DFT results

a (0 1 0)-oriented Ag1 Br1 H3 N1 surface (P2_1/m, No. 11) (11.8 Å film) was studied in HISS (remark: doubtful: it includes the strain energy of another functional's geometry), where its surface formation energy equals 0.07 J/m2.
The (101) surface of Zr4CuAs (P4/mcc) (6.2 Å film) was studied in r²SCAN+SOC (remark: doubtful: it includes the strain energy of another functional's geometry), where its surface formation energy equals 1.74 J/m2.
a (10-10)-oriented Mn3 Ni1 surface (P6_3/mmc, No. 194) (8.5 Å film) was studied in PET-OMat-S (machine-learned potential), where its surface formation energy equals 2.61 J/m2.
a (0 1 0)-oriented C3 Si1 Ta3 Ti1 surface (Cm, No. 8) (7.6 Å film) was studied in DFT-PBEsol, where its surface formation energy equals 3.41 J/m2.
Within DFT-r2SCAN, a (0 1 0)-oriented C1 Mo1 N2 Nb3 surface (Immm, No. 71) (10.9 Å film) is found to have a surface formation energy of 1.80 J/m2.
Within PBEsol+SOC, a (0 0 1)-oriented Cu1 O8 P2 Sr2 surface (C2/m, No. 12) (6.3 Å film) (remark: not the ground state; doubtful: it includes the strain energy of another functional's geometry) is found to have a surface formation energy of 0.37 J/m2.
a (1 1 0)-oriented Al4 Ir5 Zn1 surface (P4/mmm, No. 123) (8.4 Å film) was studied in r²SCAN+D3(BJ), where its surface formation energy equals 2.79 J/m2.
a (0 1 0)-oriented Si4 Y3 Zn2 surface (C2/m, No. 12) (8.1 Å film) was studied in DFT-r2SCAN, where its surface formation energy equals 1.31 J/m2.
a (1 0 0)-oriented Mn4 P2 Sc1 surface (P4_2/mnm, No. 136) (13.5 Å film) was studied in SevenNet-l3i5 (machine-learned potential), where its surface formation energy equals 2.05 J/m2.
a (1 0 0)-oriented Ag2 Sn1 Y2 surface (P4/mbm, No. 127) (3.8 Å film) was studied in DFT-PBEsol, where its surface formation energy equals 1.14 J/m2.
Within r²SCAN+SOC, a (1 0 0)-oriented Ta1 W5 surface (C2/m, No. 12) (19.0 Å film) (remark: doubtful: it includes the strain energy of another functional's geometry) is found to have a surface formation energy of 4.35 J/m2.
a (11-20)-oriented Co1 Cu1 Ni2 surface (R-3m, No. 166) (6.2 Å film) was studied in BEEF-vdW (remark: doubtful: it includes the strain energy of another functional's geometry), where its surface formation energy equals 2.08 J/m2.
Within HISS, the (001) surface of Ag4Cu3 (C2/m) (15.1 Å film) (remark: doubtful: it includes the strain energy of another functional's geometry) is found to have a surface formation energy of 0.94 J/m2.
Within r²SCAN+SOC, a (1 1 0)-oriented Ga1 La2 Pd1 surface (P4/mmm, No. 123) (7.7 Å film) is found to have a surface formation energy of 0.89 J/m2.
Within DFT-HSE06, a (1 0 0)-oriented Bi2 Co1 La4 surface (I4/mmm, No. 139) (9.9 Å film) (remark: doubtful: it includes the strain energy of another functional's geometry) is found to have a surface formation energy of 0.71 J/m2.
a (0 1 0)-oriented F3 In1 V1 surface (C2/m, No. 12) (8.0 Å film) was studied in DFT-r2SCAN, where its surface formation energy equals 0.44 J/m2.
Within DFT-HSE06, the (11-20) surface of V4InGaC2 (P-6m2) (7.4 Å film) (remark: doubtful: it includes the strain energy of another functional's geometry) is found to have a surface formation energy of 2.53 J/m2.
Within r²SCAN+SOC, the (101) surface of Ta5Rh4Pd (P4/mmm) (8.4 Å film) (remark: doubtful: it includes the strain energy of another functional's geometry) is found to have a surface formation energy of 2.75 J/m2.
Within SCAN+rVV10, a (1 0 0)-oriented Ca1 Fe1 Sn3 surface (I4mm, No. 107) (9.4 Å film) (remark: doubtful: it includes the strain energy of another functional's geometry) is found to have a surface formation energy of 0.77 J/m2.
Within DFT-r2SCAN, a (1 1 0)-oriented Au1 Ca2 Ga1 surface (P4/mmm, No. 123) (7.6 Å film) is found to have a surface formation energy of 0.76 J/m2.
Within DFT-r2SCAN, a (0 0 1)-oriented Rh2 Ta1 surface (Pnma, No. 62) (4.1 Å film) is found to have a surface formation energy of 2.42 J/m2.
Within SevenNet-l3i5 (machine-learned potential), a (1 1 0)-oriented In4 Sc5 Zr1 surface (P4/mmm, No. 123) (7.0 Å film) is found to have a surface formation energy of 0.83 J/m2.
a (1 0 0)-oriented Al1 As2 In4 Sb3 surface (Imm2, No. 44) (6.6 Å film) was studied in PET-MAD-S 1.6 (machine-learned potential), where its surface formation energy equals 0.55 J/m2.
Within vdW-DF2, a (1 1 0)-oriented Cl1 Cs1 F1 surface (I4/mmm, No. 139) (6.0 Å film) (remark: doubtful: it includes the strain energy of another functional's geometry) is found to have a surface formation energy of 0.20 J/m2.
Within DFT-PBEsol, a (1 0 0)-oriented Co1 Ga2 surface (I4/mmm, No. 139) (4.0 Å film) is found to have a surface formation energy of 1.40 J/m2.
Within DFT (LDA), the (110) surface of CuIn3 (P21/m) (3.5 Å film) (remark: doubtful: it includes the strain energy of another functional's geometry) is found to have a surface formation energy of 0.76 J/m2.
a (0 0 1)-oriented Cu1 P1 Se1 surface (Pnma, No. 62) (10.7 Å film) was studied in HISS (remark: doubtful: it includes the strain energy of another functional's geometry), where its surface formation energy equals 1.23 J/m2.
The (110) surface of Ti2Se (C2/m) (9.8 Å film) was studied in DFT-r2SCAN, where its surface formation energy equals 1.43 J/m2.
Within EAM (force field), a (1 0 0)-oriented Pt1 Ta5 surface (C2/m, No. 12) (4.8 Å film) is found to have a surface formation energy of 2.51 J/m2.
Within PET-OMat-S (machine-learned potential), a (1 1 0)-oriented Ir1 Ni5 Zn4 surface (P4/mmm, No. 123) (7.4 Å film) is found to have a surface formation energy of 1.79 J/m2.
Within PET-OMAD-S (machine-learned potential), a (1 0 0) slab of AgSbS2 (silver antimony sulfide) (Pnma, No. 62) (9.3 Å film) is found to have a surface formation energy of 0.33 J/m2.
a (1 1 1)-oriented In2 N1 Ni6 surface (Fm-3m, No. 225) (8.7 Å film) was studied in N12 (remark: doubtful: it includes the strain energy of another functional's geometry), where its surface formation energy equals 1.42 J/m2.